DFT results

Ni(iPr-amd)2 adsorbed on Ni/Si-terminated NiSi(111) precovered with 3.9 Cl per nm², 1.54 nm² cell, iPr-amd: N,N'-diisopropylacetamidinate
functional: r2SCAN+rVV10//rev-vdW-DF2
remark: the same calculation in rev-vdW-DF2 missed its lab check on clean surfaces; the surface itself rearranges; the layer rearranges into a higher form than its reference, and a lower one may exist; an adsorbed state may be short-lived; the search may have missed a lower arrangement of the layer
adsorption energy (negative if bound): -2.56 eV

CH4 adspecies on the Al termination of Ni2Al3(10-11)
functional: r2SCAN+rVV10//rev-vdW-DF2
remark: the same calculation in rev-vdW-DF2 missed its lab check
adsorption energy (negative if bound): -0.14 eV

SiH3N(C(CH3)(NCH(CH3)2))(CH(CH3)2) adsorbed on Cu(111)
functional: optB88-vdW//rev-vdW-DF2
remark: the same calculation in rev-vdW-DF2 missed its lab check; a lower, chelated state may have been missed
adsorption energy (negative if bound): -0.89 eV
formation energy (against CH4(g), NH3(g), SiH4(g) and H2(g)): 5.47 eV

SiH2I2 adsorption on the Ru/Si-terminated CsCl-type RuSi(110) surface bearing 5.1 I per nm², surface cell area 0.97 nm²
functional: r2SCAN+rVV10//rev-vdW-DF2
remark: the same calculation in rev-vdW-DF2 missed its lab check on clean surfaces
adsorption energy (negative if bound): -0.58 eV

SiCl4 on Si-precovered (16.1 nm⁻²), Si-terminated CoSi2(111), surface cell area 1.12 nm²
functional: optB88-vdW//rev-vdW-DF2
remark: the same calculation in rev-vdW-DF2 missed its lab check on clean surfaces
adsorption energy (negative if bound): -0.48 eV
change in adsorption energy from the clean surface (positive if weaker): 0.03 eV

AlI3 adsorbed on Al-terminated γ-TiAl(110) precovered with 17.5 Al per nm², surface cell area 1.37 nm²
functional: rev-vdW-DF2
remark: this method missed its lab check on clean surfaces
adsorption energy (negative if bound): -1.80 eV

hexafluorobutadiene adsorbed on hydroxylated monoclinic HfO2(001), with 7.6 bridging OH per nm², coverage 0.95 per nm², intact
functional: HSE06-D3//r2SCAN+rVV10
remark: not checked against measurements; at best metastable, as a reacted form is lower in r2SCAN+rVV10
adsorption energy (negative if bound): -0.67 eV

Si(OEt)4 adsorbed on bare wurtzite ZnO(10-10), coverage 0.54 per nm², intact
functional: ωB97M-V//r2SCAN+rVV10
remark: not checked against measurements
adsorption energy (negative if bound): -2.99 eV

Mo(N(CH3)2)4 adsorbed on Mo(321) precovered with 5.4 CH3 per nm², surface cell area 1.67 nm²
functional: r2SCAN+rVV10//rev-vdW-DF2
remark: the same calculation in rev-vdW-DF2 missed its lab check on clean surfaces; the layer rearranges into a higher form than its reference, and a lower one may exist; the search may have missed a lower arrangement of the layer
adsorption energy (negative if bound): -2.56 eV

adsorbed WF6 on the Si-terminated tetragonal-phase WSi2(112) slab with a preadsorbed N(CH3)2 coverage of 3.2 nm⁻², surface cell area 1.24 nm²
functional: RPBE//rev-vdW-DF2
remark: the same calculation in rev-vdW-DF2 missed its lab check on clean surfaces
adsorption energy (negative if bound): 0.14 eV
change in adsorption energy from the clean surface (positive if weaker): 0.40 eV

O3 adsorption on fluorinated monoclinic ZrO2(001), bridging F coverage 7.5 nm⁻², molecular adsorption, coverage 0.93 nm⁻²
functional: rev-vdW-DF2//r2SCAN+rVV10
remark: not checked against measurements
adsorption energy (negative if bound): -0.57 eV

MeOH adsorbed on GaN(0001), with three F for every four top Ga atoms, molecular adsorption, coverage 0.95 nm⁻²
functional: rev-vdW-DF2//r2SCAN+rVV10
remark: not checked against measurements; the slab has an unscreened polarization field; a bond of the surface opens
adsorption energy (negative if bound): -1.73 eV

SiCl4 adsorbed on Si-terminated PtSi(011) (axes b < a < c) precovered with 5.1 Cl per nm², 1.58 nm² cell
functional: rev-vdW-DF2
remark: this method missed its lab check on clean surfaces
adsorption energy (negative if bound): -0.27 eV
change in adsorption energy from the clean surface (positive if weaker): 0.12 eV

HfI4 on Hf/N-terminated HfN(100)
functional: rev-vdW-DF2
remark: this method missed its lab check
adsorption energy (negative if bound): -4.80 eV
formation energy (against Hf(s), HI(g) and H2(g)): -9.77 eV

adsorbed O2 on clean ZrN(100), molecular adsorption, coverage 0.73 nm⁻²
functional: vdW-DF2
remark: the same calculation in r2SCAN+rVV10 missed its lab check
adsorption energy (negative if bound): -4.27 eV

HCOOH adsorbed on the Ir(100) surface
functional: rev-vdW-DF2
remark: this method missed its lab check
adsorption energy (negative if bound): -0.85 eV
formation energy (against H2O(g), CH4(g) and H2(g)): 1.12 eV